First-principles data

Compound; Space group; Case; Method; min. optical phonon freq. at Γ (imag. as negative) [1/cm]
B1 zirconium monocarbide; -; +4.5% strain along [001], no Poisson relaxation; PET-MAD-S 1.6 (machine-learned potential); 273.8
GeHfO4; Cmmm; -; SevenNet-l3i5+D3(BJ) (machine-learned potential); 137.1
Hg₂STe; #156; -; DFT-PBEsol; 16.09
W₂PtNi; #47; +1% (001) biaxial strain; EAM (force field); 26.22
anatase titania; -; [110] axis strained uniaxially by +2%; Buckingham (force field); 213.7
NaCu₃O₂; #166; -; DFT-PBEsol; 66.60
CuAu-ordered Ga₂PAs; -; -2% (001) biaxial strain; GFN1-xTB (tight binding); 72.66
EuAlGe; #187; -; MACE-MPA-0 (machine-learned potential); -41.61
Ba2ZrS4; I4/mmm; +1% biaxial strain in the (001) plane, other dimensions held; DFT (LDA); -39.70
NbWTiVO₈; #8; -; MACE-MPA-0 (machine-learned potential); 84.01
RuCuAl; F-43m; +3% biaxial strain in the (111) plane; vdW-DF2; 172.3
SrAgNiAs₂; #119; +2% (001) biaxial strain; DFT-PBEsol; 10.23
Cr₃InN; #221; -; DFT (LDA); 101.2
WMoIrPt; #25; -; SevenNet-0 (machine-learned potential); 56.22
rock-salt TaC; Fm-3m; -3% biaxial strain in the (001) plane; r2SCAN+rVV10; 495.0
A-type lanthana; -; -; CHGNet 0.3.0 (machine-learned potential); 65.98
NiWF6; R-3; -; PET-OMat-S (machine-learned potential); 100.9
In2SeS; P63mc; -; PET-OMat-S+D3(BJ) (machine-learned potential); 18.59
cubic PTO; -; at 16 GPa; DFT-PBEsol; -92.12
BiSbSe₃; -; isolated sheet; DFT (LDA); 49.06
YAu₂; #139; lattice parameters set to ScAu₂ values; PET-OMat-S (machine-learned potential); 103.6
cubic BZO; #221; at 5 GPa; DFT-PBE; 100.8
Si₅GeP₈; #9; -; PET-MAD-S 1.6 (machine-learned potential); 64.11
PbNbAsO₆; #149; -; DFT-PBE; -50.41